Simulation summary

According to HSE06 on r2SCAN geometries, an O atom (bonded to 1 In and 2 Ga; 3.69 Å from the defect) at interstitial H (charge +1; as a hydroxyl; nearest metals In at 2.6 Å, In at 2.7 Å, Ga at 2.7 Å, In at 2.8 Å and In at 3.0 Å) in amorphous multicomponent oxide with In, Ga and Zn cations in a mole ratio of 2:1:2 (remark: such values missed their lab check; a learned potential made the glass) has a ¹⁷O quadrupolar coupling constant C_Q of 5.58 MHz.
At the HSE06 ΔSCF on r2SCAN+rVV10 geometries level, an Al atom (in C2H6Al; bonded to 2 C, and to Si of the surface) of the adsorbed product of the step Si-H* + AlMe3 → Si-AlMe2* + CH4 on H-terminated Si₀.₅Ge₀.₅(100)-(2×1) (one H per dimer atom) (0.82 nm⁻² coverage) (remark: its lab check passed, but had no case like this; one random arrangement of the alloy; its calibration, in a metal, may not carry over; the product may have lower forms) shows an E_B(Al 2p3/2) (adsorbate-free surface E_vac = 0, calibrated to one experimental line) of 77.99 eV.
At the r2SCAN-D4/SMD//B3LYP-D4 level, aqueous-phase Si–Br bond breaking induced by the OH⁻ ion in Si(SiH₃)₃–Br (model cluster for halogen-etched silicon) (2 additional explicit water molecules, 1 M etchant, direct pathway without adduct formation) (remark: this method missed its lab check; rough, as its top isn't a saddle) shows an activation free energy at 25 °C (largest rise from the reactants or any earlier minimum) of 33.7 kJ/mol and a per-bond log10 TST rate (rate in s⁻¹) for 1 M etchant at T = 25 °C of 6.9.
At the r²SCAN level, La at the Σ7 (321)[1̄11] STGB of bcc Mo (substituted for Mo where the boundary is most open, one solute atom per 0.93 nm² of grain boundary) (remark: this method missed its lab check) shows a segregation energy from substitutional solution in bulk molybdenum (negative when the solute is bound) of -2.48 eV.
At the r2SCAN+rVV10 level, the band of the rock of CH3 bonded to N (mixed with the bend of CH bonded to two C and Hf; antisymmetric N-C stretch of CH3 bonded to N; the 2nd highest in wavenumber of 3 such; 8 modes per cell) at the reacting site after the step HfCp(NMe2)3 → Hf(C5H5)(NMe2)2* + NMe2* on p(2×2) asymmetric-dimer phase of bare Si(100) (1.2 nm² per periodic cell) (remark: the product may have lower forms) shows a lower end of the band's harmonic frequency range of 1083 cm⁻¹ and a highest harmonic frequency in the band of 1173 cm⁻¹.
According to r2SCAN+rVV10 on rev-vdW-DF2 geometries, an ordered monolayer of the aminosilane C16H37NSi (O-H* + R-SiMe2(NMe2) → O-SiMe2R* + HNMe2, R = dodecyl) on hydroxylated wurtzite ZnO(0001), with 5.6 bridging OH per nm² (coverage 2.22 molecules nm⁻², 2 per surface cell) (remark: not checked against measurements; the polar slab has an unscreened field) has a reaction energy per molecule relative to the uncoated surface and gas-phase molecules (negative = favorable) of -1.74 eV.
According to r2SCAN ΔSCF on r2SCAN+rVV10 geometries, a C atom (in C4H12NSi; bonded to 3 H and C; one of 2 alike) of the adsorbed product of the step O-H* + SiH2(NEt2)2 → O-SiH2(NEt2)* + HNEt2 on hydroxyl-covered monoclinic HfO₂(1̄11) with OH densities of 2.3 nm⁻² (terminal) and 2.3 nm⁻² (bridging) (0.76 nm⁻² coverage) (remark: its lab check passed, but had no case like this; the product may have lower forms) has an E_B(C 1s) (adsorbate-free surface E_vac = 0, calibrated to one experimental line) of 289.79 eV.
According to HSE, a pair made of an Y atom occupying a Zr lattice site and a Cl atom occupying an O lattice site (Y_Zr–Cl_O) in monoclinic zirconium dioxide in No. 14 (energetically preferred configuration in each charge state) (remark: the supercell may bias an open shell's anisotropy; unreliable, as a carrier is only weakly bound; not checked against measurements) has a lowest principal value of the elastic dipole tensor for q = -1, E_F = E_VBM (positive = expansive) of 6.5 eV, an elastic dipole P_mid (intermediate eigenvalue, positive for outward expansion of the crystal), charge -1, E_F = VBM of 17.3 eV and a P_max(q = -1, E_F = E_VBM), largest eigenvalue of the elastic dipole tensor (positive = expansion) of 28.6 eV.
At the harmonic transition-state theory on optB88-vdW//rev-vdW-DF2 level, CC(O)CC(O)O* → OC(O)CCO* + C* on Ir(100) (remark: the same calculation in rev-vdW-DF2 missed its lab check on barriers) shows a base-10 logarithm of the forward reaction rate constant in s⁻¹ at 200 °C of 3.7, a base-10 logarithm of the forward reaction rate constant in s⁻¹ at 300 °C of 5.5, a base-10 logarithm of the forward reaction rate constant in s⁻¹ at 400 °C of 6.7 and a log10 of the reverse rate constant in s⁻¹ at 300 °C, per site at unit coverages of 2.4.
At the r²SCAN level, F diffusion along the (11-24)[1-100] symmetric tilt grain boundary in hcp Ru (remark: this method missed its lab check) shows an E_segr vs the solute in its ground-state site in bulk Ru (<0 = bound) of -1.87 eV.
According to r2SCAN-D4/SMD//B3LYP-D4 with 12 explicit outer waters, the aqueous complexation reaction [Ir(H₂O)₆]³⁺ + CH₂N₅⁻ = [Ir(CH₃N₅)(OH)(H₂O)₄]²⁺ + H₂O (ligand, in any protonation state: 5-aminotetrazolate) (remark: the same calculation in ωB97M-V/SMD missed its lab check; the method's mean absolute error on like measurements is 2.9 log units; a structure keeps a stray imaginary mode) has a log10 of the stability constant at 25 °C of 12.2.
At the r2SCAN+rVV10 level, the reaction Si-O + H2S → Si-SH + H-O of one molecule with one Si-O bond in amorphous SiOCN with 11% H (modelled as Si40O40N18C10H14) (at one 1.66 Å bond picked as typical, with the attacked Si bonded to 2 O, 1 N and 1 C, and the leaving O to 2 Si at an angle of 120° to the bond, with the molecule beside it, before it reacts) (remark: the glass is a bond-switching model) shows a separation between the Si under attack and the departing O of 1.66 Å, a r(Si_attacked–S_molecule) of 4.24 Å, an interatomic distance between the reacting molecule's S and the migrating H of 1.34 Å and an O(leaving)–H(transferred) distance of 3.45 Å.
According to HSE06 on r2SCAN+rVV10 geometries, vacancy-compensated, anion-doped Pca2₁ ZrO₂ with N on 3.12% of anion sites and 1.56% of O sites empty ((001) thin film, ε_biaxial = -2%, Zr₃₂O₆₁N₂ supercell, coherent switching by interchange of the polar and spacer layers) (remark: not checked against measurements) has an energy barrier for polarization reversal of 54.0 meV per formula unit.
At the rev-vdW-DF2 level, the band of the rock of NH2 bonded to Al and Hf (one mode per cell) at the reacting site after the step N-H* + HfCl4 → N-HfCl3* + HCl on AlN(10-10), with one NH2 on each top Al and one H on each top N (0.9 nm² cell) (remark: not checked against measurements; the product may have lower forms; less sure, as it couples to atoms that were held) shows a surface-normal component of the infrared intensity per cell of 0.0 km/mol.
According to GGA-PBEsol, the band of the symmetric N-C stretch of CH3 bonded to N (mixed with the bend of OH bonded to two Al; rock of CH3 bonded to N; one mode per cell) at the reacting site after the step O-H* + SiMe2(NMe2)2 → O-SiMe2(NMe2)* + HNMe2 on hydroxylated α-Al2O3(0001), with 15.3 bridging OH per nm² (1.4 nm² cell) (remark: such values missed their lab check in r2SCAN+rVV10; the product may have lower forms) has a ν̃_harm of 973 cm⁻¹.
At the RPBE ΔSCF on r2SCAN+rVV10 geometries level, an O atom (bonded to H and C, and to Pt of the surface) of intact adsorbed EtOH on bare (111)-oriented platinum surface (0.94 nm⁻² coverage) (remark: not checked against measurements) shows a core-level O 1s binding-energy shift (relative to O bonded to H and C in gaseous EtOH, after adding the adsorbate-free surface's work function) of -0.94 eV.